DFT results

TPSS run on hafnium molybdenum nitride HfMoN₂ (P6̄m2) finished: density of states within about 0.2 eV of the Fermi energy = 0.437 states/eV per atom, average Fermi velocity = 4.568 10⁵ m/s